Computed values

r²SCAN+rVV10 run on C8H4F6N4Zn (space group P64) finished: bulk modulus = 19 GPa
r2SCAN run on Ir3Sn7 (space group Im-3m) finished: real part ε_1 of the complex permittivity for 633 nm light = 20, imaginary part of the dielectric constant at a wavelength of 633 nm = 19